Computed values

DFT (r2SCAN) run on Nb2CN in Pmm2, (100) biaxial strain, ε = +2% finished: volume per atom = 11.6 Å^3/atom